According to r2SCAN+rVV10, initially bare a-Al2O3 after replacement of 0.9 O/nm² with Cl (2 Cl per O replaced) (1.11 nm² cell) (remark: a rebuilt layer, which a real surface needn't reach; one patch of a glass that a learned potential made) has a mean net atomic charge (Bader) before modification, surface Al that gains 1 added Cl neighbors of 2.57 e, a ⟨q_Bader⟩ after modification, surface Al coordinated by 1 added Cl of 2.57 e, a mean Al–O back-bond length before modification, for back bonds that stay intact, surface Al bonded to 1 of the added Cl of 1.790 angstrom and a d_bb(Al–O), mean over intact back bonds, after modification, surface Al bonded to 1 added Cl of 1.795 angstrom.

At the r2SCAN+rVV10 level, S-covered NiAl(110) at a coverage of 17.3 S atoms/nm², starting from the clean surface (0.92 nm² cell) (remark: a rebuilt layer, which a real surface needn't reach; r2SCAN+rVV10's magnetism here may be an artefact) shows a Bader charge before modification (mean), lifted surface Al bonded to 4 added S of 1.51 e, an average Bader charge after modification on lifted surface Al bonded to 4 added S of 2.34 e, a mean intact Al–Ni back-bond length prior to modification for a raised surface Al atom that binds 4 added S of 2.482 angstrom and an average post-modification Al–Ni bond distance over the unbroken backbonds of lifted surface Al coordinated to 4 added S of 2.529 angstrom.

At the r2SCAN+rVV10 level, the initially bare (110) surface of rutile SnO2 after exchanging 1.6 oxygen atoms per square nanometer for 2 chlorine atoms apiece (1.29 nm² cell) (remark: sensitive to the slab's thickness) shows a mean net atomic charge (Bader) before modification, surface Sn that gains 1 added Cl neighbors of 2.55 e, a ⟨q_Bader⟩ after modification, surface Sn coordinated by 1 added Cl of 2.53 e, a mean Sn–O back-bond length before modification, for back bonds that stay intact, surface Sn bonded to 1 of the added Cl of 2.081 angstrom and a d_bb(Sn–O), mean over intact back bonds, after modification, surface Sn bonded to 1 added Cl of 2.069 angstrom.

According to r2SCAN+rVV10, Si(110), with one H on each top Si atom, after adsorbing 4.8 HCl per nm² (1.25 nm² cell) (remark: a rebuilt layer, which a real surface needn't reach) has a Bader charge before modification (mean), lifted surface Si bonded to 2 added Cl of 0.67 e, an average Bader charge after modification on lifted surface Si bonded to 2 added Cl of 2.04 e, a pre-modification mean bond distance of intact back bonds to Si for lifted surface Si coordinated by 2 added Cl of 2.344 angstrom and a mean Si–Si back-bond length after modification (intact bonds, lifted surface Si bound to 2 added Cl) of 2.335 angstrom.

According to r2SCAN+rVV10, a-HfO2 (initially 6.7 OH/nm²) with 5.0 OH/nm² replaced by Br (1.20 nm² cell) (remark: a rebuilt layer, which a real surface needn't reach; one patch of a glass that a learned potential made) has a mean net atomic charge (Bader) before modification, surface Hf that gains 1 added Br neighbors of 2.70 e, a ⟨q_Bader⟩ after modification, surface Hf coordinated by 1 added Br of 2.65 e, a mean Hf–O back-bond length before modification, for back bonds that stay intact, surface Hf bonded to 1 of the added Br of 2.117 angstrom and a d_bb(Hf–O), mean over intact back bonds, after modification, surface Hf bonded to 1 added Br of 2.121 angstrom.

According to r2SCAN+rVV10, pristine rutile TiO2(110) after adsorption of 1.7 HCl/nm² (1.15 nm² cell) (remark: sensitive to the slab's thickness) has a mean net atomic charge (Bader) before modification, surface O that gains 1 added H neighbors of -1.04 e, a ⟨q_Bader⟩ after modification, surface O coordinated by 1 added H of -1.23 e, a mean O–Ti back-bond length before modification, for back bonds that stay intact, surface O bonded to 1 of the added H of 1.817 angstrom and a d_bb(O–Ti), mean over intact back bonds, after modification, surface O bonded to 1 added H of 1.997 angstrom.

At the r2SCAN+rVV10 level, the hydroxylated monoclinic ZrO2(-111) surface bearing 4.5 bridging OH/nm², after 4.5 OH/nm² were substituted by Cl (1.33 nm² cell) shows a mean net atomic charge (Bader) before modification, surface Zr that gains 1 added Cl neighbors of 2.67 e, a ⟨q_Bader⟩ after modification, surface Zr coordinated by 1 added Cl of 2.64 e, a mean Zr–O back-bond length before modification, for back bonds that stay intact, surface Zr bonded to 1 of the added Cl of 2.169 angstrom and a d_bb(Zr–O), mean over intact back bonds, after modification, surface Zr bonded to 1 added Cl of 2.158 angstrom.

According to r2SCAN+rVV10, Si0.5Ge0.5(100)-(2×1), each dimer atom carrying one H, after 2.4 HCl per nm² have adsorbed (1.23 nm² cell) (remark: a rebuilt layer, which a real surface needn't reach; one random arrangement of the alloy) has a mean net atomic charge (Bader) before modification, surface Si that gains 1 added H neighbors of 0.85 e, a ⟨q_Bader⟩ after modification, surface Si coordinated by 1 added H of 1.50 e, a ⟨d⟩ before modification (intact back bonds to Ge and Si, surface Si receiving 1 added H) of 2.378 angstrom and an average bond length d_avg of unbroken back bonds to Ge and Si (modified surface, surface Si bonded to 1 added H) of 2.370 angstrom.